Q: What does r2SCAN+rVV10 give for Au1 Bi3 Pd1 (No. 6)?
A: The magnetic moment is 0.00 μB/atom.

Task: estimate the r2SCAN meta-GGA result for Lu2 N1 Nb3 (No. 129) (remark: the magnetic order is undecided).
Answer: magnetic moment 0.01 μB/atom